Calculated properties

According to PBEsol, TaMnFeSn (110) (space group F-43m) (6.4-Å-thick slab) has a largest spin moment on one atom of 2.713 μB.

At the HSE06 level, Pb substituting for Nb in BaNb2O6 (space group Pbam) (25% Pb) shows a largest spin moment on one atom of 0.811 μB.

According to r2SCAN+D3(BJ), a neutral O vacancy (next to 2 Hf and 1 Nb) in TiHf2NbO8 (space group Cmmm) (24-atom cell) (remark: doubtful: the cell's symmetry or starting geometry may have kept it from a lower structure) has a largest spin moment on one atom of 0.488 μB.

At the r2SCAN level, a neutral zinc-on-nitrogen antisite defect (next to 4 Li, 3 Mg and 1 Zn) in ordered LiMg0.5Zn0.5N (space group R3m) (supercell size: 24 atoms) shows a largest spin moment on one atom of 0.148 μB.